At the r2SCAN+rVV10 level, the reaction Co(CO)3(NO) → O* + C3CoNO3* on bare TiN(100) surface (1.16 nm² cell) (remark: this method missed its lab check on barriers; its electronic state is in doubt; other bonds change too; the adsorbed molecule has a nearly broken bond) shows a surface reaction barrier starting from the adsorbed state of 0.71 eV.
According to r2SCAN+rVV10, the reaction Hf(OtBu)4 → Hf(OtBu)3* + OtBu* (opening one of the surface's Si-N bonds; Hf(OtBu)4 = tetrakis(tert-butoxo)hafnium) on Si₃N₄ (amorphous, 4.3 F and 4.3 NH per nm² of surface) (1.16 nm² cell) (remark: this method missed its lab check on barriers; a higher saddle may lie on the way; crowded by its periodic images; its edge-sharing tetrahedra may be unusually reactive; one patch of a glass that a learned potential made; the slab has a lower form) has a surface reaction barrier starting from the adsorbed state of 0.61 eV and an energy of the transition state with respect to the separated reactants of -0.64 eV.
At the rev-vdW-DF2//r2SCAN+rVV10 level, the reaction MoOCl4 → MoOCl3* + Cl* on amorphous SiO₂ with 4.1 × 10¹⁴ F atoms/cm² (1.45 nm² cell) (remark: r2SCAN+rVV10 missed its lab check on barriers; one patch of a glass that a learned potential made; the slab has a lower form) shows a surface reaction barrier starting from the adsorbed state of 2.65 eV and an energy of the transition state with respect to the separated reactants of 2.10 eV.
At the rev-vdW-DF2//r2SCAN+rVV10 level, the reaction Hf(NMe2)4 → Hf(NMe2)3* + NMe2* (Hf(NMe2)4 = tetrakis(dimethylamido)hafnium) on clean distorted cubic-phase TaN(100) (1.54 nm² cell) (remark: r2SCAN+rVV10 missed its lab check on barriers; a structure isn't fully relaxed; includes a rearrangement of the surface; its electronic state is in doubt; the ideal slab's distortion is peculiar to this cell) shows a surface reaction barrier starting from the adsorbed state of 0.91 eV.
According to rev-vdW-DF2//r2SCAN+rVV10, the reaction MoO2Cl2 → MoOCl2* + O* on NH₂- and H-passivated Si(100)-(2×1) with one of each on every dimer and the NH₂ groups lined up on a single side of the row (1.18 nm² cell) (remark: r2SCAN+rVV10 missed its lab check on barriers; an approximate top, which may be no true saddle; its electronic state is in doubt) has a surface reaction barrier starting from the adsorbed state of 0.71 eV and an energy of the transition state with respect to the separated reactants of -0.37 eV.
According to optB88-vdW//r2SCAN+rVV10, the reaction O-H* + Mo(NtBu)2(NMe2)2 → O-Mo(NtBu)(NHtBu)(NMe2)2* (Mo(NtBu)2(NMe2)2 = bis(tert-butylimido)bis(dimethylamido)molybdenum) on wurtzite CoO(0001) with 5.7 bridging OH per nm² (a model of native cobalt oxide) (1.40 nm² cell) (remark: r2SCAN+rVV10 missed its lab check on barriers; this method nearly closes the oxide's gap) has a surface reaction barrier starting from the adsorbed state of 0.36 eV and an energy of the transition state with respect to the separated reactants of -1.45 eV.
At the HSE06-D3(BJ)//r2SCAN+rVV10 level, the reaction O-H* + MoCl5 → O-MoCl4* + HCl at a full inhibitor layer of acetylacetone (enol) (bound by Hacac + OH* → C5H7O2* + H2O; 3.3 per nm²) on amorphous HfO2 with 6.7 OH per nm² (1.19 nm² cell) (remark: not checked against measurements; an electron may have moved between the precursor and the surface; from a constrained structure, not a true saddle; its electronic state is in doubt; one patch of a glass that a learned potential made; the adsorbed precursor is ionized, so this holds only at about one per cell) shows a surface reaction barrier starting from the adsorbed state of 0.80 eV.
According to r2SCAN+rVV10, the reaction Si2H6 → SiH2(SiH3)* + H* (with one of the surface's OH pulled off it and onto the Si, so that the unit has no bond to the surface) on amorphous Al₂O₃ surface bearing 7.2 OH groups per nm² (1.11 nm² cell) (remark: this method missed its lab check on barriers; a lower path may exist; includes a surface proton's move; one patch of a glass that a learned potential made; the saddle may be that of another motion; the slab has a lower form) has a surface reaction barrier starting from the adsorbed state of 1.43 eV.